{"formula": "LaRh6Ge4", "sg": "P-6m2", "xc": "DFT-PBEsol", "mean atomic volume [Å^3/atom]": 15.5}
{"formula": "distrontium iridium tetroxide", "sg": "I4/mmm, No. 139", "xc": "BLYP", "density of states N(E) averaged over approximately EF ± 0.2 eV [states/eV per atom]": 0.534}